First-principles data

Within r2SCAN+rVV10, cubic Ba4Bi3 (space group I-43d) is found to have an average partial charge on barium by Bader partitioning of 1.23 e and an average partial charge on bismuth by Bader partitioning of -1.65 e.
alluaudite-type Fe2MnNaO12P3 was studied in r2SCAN+U, where its average partial charge on sodium by Bader partitioning equals 0.89 e, its average partial charge on manganese by Bader partitioning equals 1.62 e, its average partial charge on iron by Bader partitioning equals 2.03 e, its average partial charge on phosphorus by Bader partitioning equals 3.88 e and its average partial charge on oxygen by Bader partitioning equals -1.52 e.